DFT results

Within PET-OMat-S (machine-learned potential), Al4NiRhRu2 (R-3m, #166) (-2% [0001] uniaxial strain) is found to have a strain energy of 5.089 meV/atom and a uniaxial normal stress (compression negative) of -6.393 GPa.